{"compound": "BSeS", "space_group": "P-1", "system": "As(Se) defect, 1 in 12", "method": "rVV10", "substitution energy E_sub [eV]": 0.9}